DFT results

* hexagonal CaPd₃Al₂ in P6/mmm, No. 191: r2SCAN interband contribution to ε_2 at 0.5 eV 45, interband contribution to ε_2 at 0.75 eV 39, interband contribution to ε_2 at 1 eV 47, interband contribution to ε_2 at 1.25 eV 30, interband contribution to ε_2 at 1.5 eV 20, interband contribution to ε_2 at 2 eV 11
* tetragonal Y₂Pt₄AgGa₃ in P4̄m2, No. 115: r2SCAN interband contribution to ε_2 at 0.5 eV 99, interband contribution to ε_2 at 0.75 eV 51, interband contribution to ε_2 at 1 eV 36, interband contribution to ε_2 at 1.25 eV 26, interband contribution to ε_2 at 1.5 eV 22, interband contribution to ε_2 at 2 eV 12
* monoclinic Sc₆PN₂S₃ in C2/m, No. 12: r2SCAN interband contribution to ε_2 at 3 eV 4.6, interband contribution to ε_2 at 5 eV 8.0
* tetragonal Y₃Ru₂Ir in P4/mmm, No. 123: r2SCAN interband contribution to ε_2 at 0.5 eV 83, interband contribution to ε_2 at 0.75 eV 27, interband contribution to ε_2 at 1 eV 13, interband contribution to ε_2 at 1.25 eV 9.8, interband contribution to ε_2 at 1.5 eV 11, interband contribution to ε_2 at 2 eV 9.9
* tetragonal Sc₂TaIr₉ in P4/mmm, No. 123: r2SCAN interband contribution to ε_2 at 3 eV 21, interband contribution to ε_2 at 5 eV 12
* hexagonal CaEuPd₄Tl₂ in P6̄m2, No. 187: r2SCAN interband contribution to ε_2 at 3 eV 7.2, interband contribution to ε_2 at 5 eV 4.9
* monoclinic Cu₃Ag₂Au₂ in C2/m, No. 12: r2SCAN interband contribution to ε_2 at 0.5 eV 87, interband contribution to ε_2 at 0.75 eV 29, interband contribution to ε_2 at 1 eV 11, interband contribution to ε_2 at 1.25 eV 5.3, interband contribution to ε_2 at 1.5 eV 3.0, interband contribution to ε_2 at 2 eV 5.1
* SrRhAg in Imma: r2SCAN interband contribution to ε_2 at 3 eV 10, interband contribution to ε_2 at 5 eV 4.3